DFT results

Compound  Symmetry  Case  Theory  Remark  Result
loss of one H atom from adsorbed CH3CC to the surface, forming CH2CC* and H*, on Si-terminated NiSi2(111)  -  -  rev-vdW-DF2  not checked against measurements  reaction energy (each species adsorbed separately) 0.29 eV
the reaction cyclo[CH(O)CHCHCHCH]* → (Cp)* + O* on Co(0001)  -  -  harmonic transition-state theory on RPBE//rev-vdW-DF2  -  log10 of the forward rate constant in s⁻¹ (200 °C) 9.0; log10 of the forward rate constant in s⁻¹ (300 °C) 9.8; log10 of the forward rate constant in s⁻¹ (400 °C) 10.3; log10 of the backward rate constant in s⁻¹ (300 °C, per site at unit coverages) -0.9
solid Ru(C9H12)(C10H8) (C9H12 has SMILES C1=CC2CC=CC(C1)C2, C10H8 has SMILES c1ccc2ccccc2c1)  -  molecular solid, space group: P-1, formula units per primitive cell: 2  rev-vdW-DF2  this method missed its lab check on differences between like compounds; this functional's sublimation energies depend on the pseudopotentials  static sublimation energy (no vibrations) 122.2 kJ/mol; sublimation enthalpy at 298 K 117.4 kJ/mol; energy to separate the crystal into unrelaxed molecules 123.8 kJ/mol; energy change of a free molecule on relaxing from its shape in the crystal -1.6 kJ/mol
a-SiO2 with a surface OH coverage of 4.1 per nm²  -  reaction O-H* + MoOCl4 → O-MoCl4(OH)*, cell footprint 1.45 nm²  optB88-vdW//r²SCAN+rVV10  r2SCAN+rVV10 missed its lab check on barriers; one patch of a glass that a learned potential made; the slab has a lower form  activation barrier (from the adsorbed state) 0.79 eV; transition-state energy (relative to the separated reactants) -0.16 eV
amorphous In-Ga-Zn oxide (In:Ga:Zn = 10:1:1)  -  O atom (bonded to 4 In at 2.11 to 2.39 Å), defect-free, quenched sample 1  LAK on r²SCAN geometries  such values missed their lab check; a learned potential made the glass  quadrupole coupling C_Q of ¹⁷O 3.08 MHz
Ge-H bond scission by NH3 in GeH(GeH3)2-H (a Ge model cluster) in water  -  3 extra explicit H2O, [etchant] = 1 M, direct route, no adduct  PBE0-D3(BJ)/SMD//B3LYP-D4  this method missed its lab check; no saddle was found, so a constrained structure stands in for it  Gibbs energy of the first transition state relative to the separated reactants (Ge-N forms and Ge-H breaks, 25 °C) 173.1 kJ/mol
SiCl3N(CH3)2* → SiCl2N(CH3)2* + Cl* on Si-terminated TiSi(210) (b < c < a)  -  -  optB88-vdW//rev-vdW-DF2  the same calculation in rev-vdW-DF2 missed its lab check  activation barrier from the adsorbed reactant 0.32 eV; energy of the transition state relative to the gas-phase reactant -0.68 eV
reaction Ru(EtCp)(dmpd)* → Ru(dmpd)* + (EtCp)* on Ru(0001) precovered with 10.1 H per nm²  -  1.59 nm² cell, dmpd: 2,4-dimethylpentadienyl  RPBE//rev-vdW-DF2  the layer rearranges into a higher form than its reference, and a lower one may exist; the search may have missed a lower arrangement of the layer; any barrier to entering the layer is left out; DFT didn't follow the whole path; the saddle is mainly another motion than the bond's breaking  energy of the transition state relative to the gas-phase reactant 2.59 eV
amorphous SiN:H network in which H makes up 20% of the atoms (Si44N62H26 cell)  -  one HF molecule, at the transition state in the bottleneck of one simulation cell, within a ring of 9 Si and 9 N, centered 1.58 Å from the nearest atom of the unperturbed glass, shortest contact H···N 1.40 Å  r²SCAN+rVV10  the glass is a bond-switching model; for the intact gas, which may also react with the glass  harmonic wavenumber of the guest with the glass held still (highest mode) 1810 cm-1; harmonic wavenumber of the guest with the glass held still (2nd highest mode) 1240 cm-1; harmonic wavenumber of the guest with the glass held still (3rd highest mode) 1140 cm-1; harmonic wavenumber of the guest with the glass held still (4th highest mode) 370 cm-1; harmonic wavenumber of the guest with the glass held still (5th highest mode) 240 cm-1
brookite TiO2 with 1 Al for Ti and 1 P for Ti in 8 formula units  -  most favorable arrangement found, no external stress  DFT (PBEsol)  the same calculation in r2SCAN+rVV10 missed its lab check; the brookite cell is partly reconstructed; these methods wrongly put other TiO2 phases below rutile; the brookite cell's phonons weren't tested  energy relative to the rutile phase -63.7 meV per formula unit
reaction CF2I2(g) + e⁻ → CF2I⁻(g) + I(g)  -  -  CCSD(T)//ωB97X-D3(BJ)  not checked against measurements  thermochemical threshold energy at 0 K -0.51 eV
amorphous InGaZnO_x (In/Ga/Zn molar ratio 1/3/2)  -  Ga atom (neighbours O at 1.82, 1.85, 1.86 and 1.91 Å; nearest metal Zn at 3.13 Å; 4.74 Å from the defect) at an O vacancy holding one H (charge 0; as H on metal; the missing O was bonded to 2 In and 1 Ga; nearest metals In at 1.7 Å, In at 2.0 Å, Ga at 2.2 Å, Zn at 3.4 Å and Zn at 3.5 Å)  LAK on r²SCAN geometries  not checked against measurements; a learned potential made the glass; the isotropic part lacks core polarization; this form is never the stable one in HSE06  isotropic ⁶⁹Ga hyperfine coupling 46.8 MHz; principal ⁶⁹Ga hyperfine value (smallest in size) 44.9 MHz; principal ⁶⁹Ga hyperfine value (middle in size) 45.1 MHz; principal ⁶⁹Ga hyperfine value (largest in size) 50.5 MHz
NH3 adsorbed on the clean NiAl(110) surface  -  not dissociated, surface concentration 1.08E14 cm-2  r²SCAN+rVV10  -  deformation energy of the surface 0.08 eV; deformation energy of the adsorbate 0.01 eV; interaction energy of the deformed adsorbate and surface -1.06 eV; nonlocal dispersion term of the adsorption energy -0.14 eV; zero-point energy change on adsorption 0.10 eV; highest harmonic wavenumber of the adsorbate 3527 cm-1
AlN (wurtzite), Si content 6.25% of cation sites, compensating cation vacancies 2.08% of cation sites  -  (0001) film, 0% biaxial strain, one Al44Si3N48 SQS  r²SCAN+rVV10  this method missed its lab check  electromechanical coupling kt² 6.9 %
the gas-phase dissociation NSi2H6⁺ (rearranged) → SiH3NSiH2⁺ + H  -  parent molecule: disilylaminyl radical  ωB97M-V//ωB97X-D3(BJ)  not checked against measurements  dissociation energy at 0 K 4.80 eV
monoclinic HfO2  P21/c  interstitial Ir, in its lowest form at each charge  HSE06 hybrid DFT  not checked against measurements  transition level above valence band (+1/-1) 4.28 eV; pressure coefficient of the transition level's height above the valence band (+1/-1) -3 meV/GPa; pressure coefficient of the transition level's depth below the conduction band (+1/-1) 3 meV/GPa